Ti3GaC4 in Pm-3m by r²SCAN → ratio of the second-greatest to the greatest of the three principal plasma energies 1, share of sunlight that a flat surface absorbs 43 %, transmittance of daylight through a film 10 nm thick 23 %, plasmonic quality −ε1/ε2 at 532 nm 0.00, reflectance at 532 nm 51 %, contrast of the reflectance between polarisations at 532 nm 0 points
Y2VO4(AsO4) in I-4m2 by HSE06 → lattice thermal conductivity along a at 300 K by the Boltzmann equation in HSE06 7.75 W/(m K), lattice thermal conductivity along b at 300 K by the Boltzmann equation in HSE06 7.75 W/(m K), lattice thermal conductivity along c at 300 K by the Boltzmann equation in HSE06 11.06 W/(m K), free path beyond which half of the heat is carried at 300 K by the Boltzmann equation in HSE06 28.1 nm, mean lattice thermal conductivity with one isotope of each element at 300 K by the Boltzmann equation in HSE06 8.86 W/(m K), share of the heat-carrying phonons' scattering that is by four-phonon collisions at 300 K by the Boltzmann equation in HSE06 5.6 %
MnAl2Si in P63/mmc by r²SCAN → volume 13.6 Å³ per atom
SbCl4F in I-4 by HSE06 with spin-orbit coupling where it matters, at 300 K → density-of-states mass of the electrons in HSE06 0.70 mₑ
Sn4TeSe3 in Pm by HSE06+D3 → formation energy -0.44 eV per atom
Ba2V2O7 (barium pyrovanadate) in P-1, gap: own, wavelength: 224, period: 116, width: 35, height: 174 by r²SCAN, with independent particles → film's refractive index n at 224 nm 2.19, film's extinction coefficient k at 224 nm 0.68
CuZn2AlSe4 in I-42m by Boltzmann equation in the hybrid HSE06 → share of the lattice thermal conductivity that is tunnelling between modes at 300 K by the Boltzmann equation in HSE06 1.67 %, ratio of the best direction's lattice thermal conductivity to the worst's at 300 K by the Boltzmann equation in HSE06 1.09, lattice thermal conductivity in its worst direction at 300 K by the Boltzmann equation in HSE06 7.47 W/(m K), mean width of the phonons, as a share of their frequency, in HSE06 at 300 K 1.5 %, mean lattice thermal conductivity in HSE06 at 300 K 7.69 W/(m K)
Hf3ZrN4 in R-3m, (01-18) surface by r²SCAN → work function 2.14 eV